gaseous CCl2Br2, name: dibromodichloromethane by binary-encounter-Bethe (BEB) theory on G0W0 levels//ωB97X-D3(BJ) (remark: not checked against measurements) → electron energy at the peak of the ionization cross section 66 eV
gaseous GaCl(NMe2)2, name: chlorobis(dimethylamido)gallium by binary-encounter-Bethe (BEB) theory on G0W0 levels//ωB97X-D3(BJ) (remark: not checked against measurements) → electron energy at the peak of the ionization cross section 74 eV
gaseous Zn(dmp)2, name: bis(3-dimethylaminopropyl)zinc by binary-encounter-Bethe (BEB) theory on G0W0 levels//ωB97X-D3(BJ) (remark: not checked against measurements) → electron energy at the peak of the ionization cross section 78 eV
gaseous BCl2(OSiH3), name: dichloro(siloxy)borane by binary-encounter-Bethe (BEB) theory on G0W0 levels//ωB97X-D3(BJ) (remark: not checked against measurements) → electron energy at the peak of the ionization cross section 72 eV
gaseous SiClI, name: chloroiodosilylene by binary-encounter-Bethe (BEB) theory on G0W0 levels//ωB97X-D3(BJ) (remark: not checked against measurements) → electron energy at the peak of the ionization cross section 56 eV
gaseous AlH3(SMe2), name: (dimethyl sulfide)trihydridoaluminium by binary-encounter-Bethe (BEB) theory on G0W0 levels//ωB97X-D3(BJ) (remark: not checked against measurements) → electron energy at the peak of the ionization cross section 63 eV
gaseous GaCl2(OMe), name: dichloro(methoxo)gallium by binary-encounter-Bethe (BEB) theory on G0W0 levels//ωB97X-D3(BJ) (remark: not checked against measurements) → electron energy at the peak of the ionization cross section 78 eV
gaseous Sn(SH)2, name: bis(sulfanyl)tin by binary-encounter-Bethe (BEB) theory on G0W0 levels//ωB97X-D3(BJ) (remark: not checked against measurements) → electron energy at the peak of the ionization cross section 55 eV
gaseous P(OMe)2, name: dimethoxophosphorus by binary-encounter-Bethe (BEB) theory on G0W0 levels//ωB97X-D3(BJ) (remark: not checked against measurements) → electron energy at the peak of the ionization cross section 78 eV
gaseous Sn(CH2Ph)Cl3, name: (benzyl)trichlorotin by binary-encounter-Bethe (BEB) theory on G0W0 levels//ωB97X-D3(BJ) (remark: not checked against measurements) → electron energy at the peak of the ionization cross section 69 eV
gaseous butyrolactone, name: γ-butyrolactone by binary-encounter-Bethe (BEB) theory on G0W0 levels//ωB97X-D3(BJ) (remark: not checked against measurements) → electron energy at the peak of the ionization cross section 85 eV
gaseous BCl2(PH3), name: dichloro(phosphine)boron by binary-encounter-Bethe (BEB) theory on G0W0 levels//ωB97X-D3(BJ) (remark: not checked against measurements) → electron energy at the peak of the ionization cross section 64 eV
gaseous GaH3(NHMe2), name: (dimethylamine)trihydridogallium by binary-encounter-Bethe (BEB) theory on G0W0 levels//ωB97X-D3(BJ) (remark: not checked against measurements) → electron energy at the peak of the ionization cross section 74 eV
gaseous Sb(NH2)2, name: diamidoantimony by binary-encounter-Bethe (BEB) theory on G0W0 levels//ωB97X-D3(BJ) (remark: not checked against measurements) → electron energy at the peak of the ionization cross section 64 eV
gaseous SnMe3(CH2Ph), name: (benzyl)trimethyltin by binary-encounter-Bethe (BEB) theory on G0W0 levels//ωB97X-D3(BJ) (remark: not checked against measurements) → electron energy at the peak of the ionization cross section 68 eV
gaseous PCl2(OEt), name: dichloro(ethoxy)phosphine by binary-encounter-Bethe (BEB) theory on G0W0 levels//ωB97X-D3(BJ) (remark: not checked against measurements) → electron energy at the peak of the ionization cross section 73 eV
gaseous GaCl(NEtMe), name: chloro(ethylmethylamido)gallium by binary-encounter-Bethe (BEB) theory on G0W0 levels//ωB97X-D3(BJ) (remark: not checked against measurements) → electron energy at the peak of the ionization cross section 72 eV
gaseous PHF, name: fluorohydridophosphorus by binary-encounter-Bethe (BEB) theory on G0W0 levels//ωB97X-D3(BJ) (remark: not checked against measurements) → electron energy at the peak of the ionization cross section 79 eV
gaseous In(CH2Ph)Cl2, name: (benzyl)dichloroindium by binary-encounter-Bethe (BEB) theory on G0W0 levels//ωB97X-D3(BJ) (remark: not checked against measurements) → electron energy at the peak of the ionization cross section 72 eV